| compound | symmetry | case | theory | remark | result |
|---|---|---|---|---|---|
| α-quartz SiO2 | - | pair made of boron incorporated on the silicon sublattice and magnesium incorporated on the silicon sublattice, charge 0, C1 symmetry, local vibrational mode: the 3rd highest of 4, in a phonon gap | PBEsol at r2SCAN's lattice | its lab check passed, but had no case like this; may lie within the host's longitudinal optical band | wave number within the harmonic approximation 891 cm-1 |
| thiophene adsorbed on bare RuAl(110) | - | coverage 1.00 per nm², intact | rev-vdW-DF2 | at best metastable, as a reacted form is lower in r2SCAN+rVV10 | shortest bond length between an S atom of the adsorbate and an Ru atom of the surface 2.36 angstrom |
| CH3F adsorbed on the amorphous HfO2 surface carrying 6.7 OH per square nanometre | - | molecular adsorbate, areal density 0.84 nm⁻² | r2SCAN+rVV10 | one small patch, and a learned potential made the glass | shortest bond length between an F atom of the adsorbate and an Hf atom of the surface 2.42 angstrom; largest Δr(C–F) upon adsorption 0.031 angstrom; largest Δr(C–H) upon adsorption -0.003 angstrom |
| fcc Ir(111) with one adsorbed Si atom per cell | - | 102 Å² surface cell | PBEsol+SOC + Boltzmann transport | the same calculation in r2SCAN missed its lab check | complement of the specularity parameter, 1 - p (0 for specular scattering) 0.664; (ρ_film − ρ0)·t/2 for a thick film with two identical surfaces 4.14 μΩ cm nm; effective diffuse-scattering area per defect 17.4 Å²; Δ(ρd) at 1 defect/nm², relative to the clean surface 1.08 μΩ cm nm |
| Si | Fd-3m, no. 227 | Si-site In impurity at the 90-degree Shockley partial dislocation, Burgers vector 1/6⟨112⟩, line along ⟨110⟩, glide plane (111), core structure: glide set, with the double-period reconstruction, one defect per 15.4 Å of line | dielectric-dependent r2SCAN hybrid on r2SCAN geometries | the same calculation in r2SCAN missed its lab check | defect–dislocation interaction energy at defect charge q = -1, with attraction counted as positive 0.76 eV |
| amorphous oxide of Ga and Zn in the atomic ratio 1:2 | - | O atom (bonded to 1 Ga and 2 Zn; 2.93 Å from the defect) at interstitial H (charge -1; as H on metal; nearest metals Zn at 1.6 Å, Zn at 1.8 Å, Zn at 2.8 Å, Zn at 3.2 Å and Ga at 3.3 Å) | HSE06 on r2SCAN geometries | such values missed their lab check; a learned potential made the glass; usually not the lowest form at this charge; includes a lasting rearrangement of the glass | C_Q(¹⁷O) 4.81 MHz |
| amorphous InGaZnO4 with a low mass density of 5.24 g cm⁻³ | - | O atom (bonded to 4 In; 3.95 Å from the defect) at an O vacancy (charge 0; the missing O was bonded to 2 In and 2 Zn; nearest metals In at 1.7 Å, Zn at 1.9 Å, In at 2.1 Å, Zn at 2.1 Å and Ga at 3.4 Å) | DFT (r2SCAN) | not checked against measurements; a learned potential made the glass; with the core hole its sign may differ | O 1s BE shift (initial state only) vs. mean O BE of the defect-free film -0.36 eV; initial-state O 1s core-level binding energy shift relative to the same atom in the defect-free structure -0.06 eV |
| Rh2Si | Pnma, no. 62 | vacancies created by randomly removing Rh atoms, Rh-site fraction 9%, overall site fraction 6.2/100 | DFT-PBEsol | the perfect host distorts too | Fermi-level DOS per atom 0.64 states/(eV atom) |
| Ti5Si3 | P63/mcm, no. 193 | cobalt incorporated on the titanium sublattice, energetically preferred site among the inequivalent ones | RPBE on r2SCAN geometries | not checked against measurements | defect formation energy of dissolved Co, chemical potentials fixed by bulk Co and bulk Ti 0.81 eV |
| elementary step Rh(CH2CHCH)* → Rh* + CH2CHCH* on the Al/Rh-terminated RhAl(110) slab | - | - | optB88-vdW//rev-vdW-DF2 | the same calculation in rev-vdW-DF2 missed its lab check | activation barrier relative to the adsorbed reactant 0.87 eV |
| bare W(110) | - | inhibitor layer of imidazole (bound by imidazole → C3H3N2* + ½ H2), 1.48 nm² cell | optB88-vdW//r2SCAN+rVV10 | r2SCAN+rVV10 missed its lab check on layers' densities and losses | full-layer coverage, until sites run out or further molecules gain over 2.0 eV less than the first 6.1 molecules per nm² |
| splitting of the Si–Si bond of the SiGe model cluster SiH2(OH)-Si(SiH3)2GeH3 on reaction with the F⁻ anion under aqueous conditions | - | associative pathway, 3 additional explicit waters, etchant concentration 1 mol/L | r2SCAN-D4/SMD//B3LYP-D4 | this method missed its lab check | ΔG(separated reactants → reactant complex) at 25 °C 13.5 kJ mol⁻¹; G(TS1) − G(separated reactants) for Si–F formation at 25 °C 33.5 kJ mol⁻¹; free-energy difference at 25 °C (first intermediate, an adduct, minus separated reactants) 31.6 kJ mol⁻¹; relative Gibbs energy ΔG of INT2 (bond cleaved, incoming group bound to the central atom, 25 °C, separated reactants as zero) 14.0 kJ mol⁻¹; G(TS3, H transfer) − G(isolated reactants) at 25 °C 12.9 kJ mol⁻¹; ΔGPC relative to isolated reactants (T = 25 °C) -47.3 kJ mol⁻¹ |
| wurtzite AlN | P63mc | interstitial B | hybrid DFT (HSE06) | - | d_min(B–N), q = +3 1.49 angstrom; d_min(B–N), q = +2 1.59 angstrom; d_min(B–N), q = +1 1.29 angstrom; d_min(B–N), q = 0 1.35 angstrom; d_min(B–N), q = -1 1.41 angstrom; d_min(B–N), q = -2 1.46 angstrom |
| one Br atom filling a single Zr vacancy 4.3 Å beneath the Si-terminated (021) facet of ZrSi2 | - | axes c < a < b, Br relaxes off the site | BEEF-vdW on rescaled rev-vdW-DF2 geometries | the same calculation in rev-vdW-DF2 missed its lab check on pure metals; metastable, as a structure with a displaced host atom lies lower | E_sub (Br from HBr(g) − ½H2(g), Zr to Zr(s)) 6.40 eV |
| EtSH adsorbed on bare β-Mo2N(001) | - | molecular adsorbate, areal density 0.69 nm⁻² | r2SCAN+rVV10 | the surface is metastable, as it has a lower form; at best metastable, as a reacted form is lower in r2SCAN+rVV10 | Bader charge on the adsorbate (net, positive for electron loss) -0.05 e; adsorption-induced work function change -0.55 eV |
| the gas-phase dissociative electron attachment e⁻ + SiH2ClI → SiH2I + Cl⁻ | - | - | CCSD(T)//ωB97X-D3(BJ) | not checked against measurements | reaction threshold energy from thermochemistry at 0 K 1.04 eV |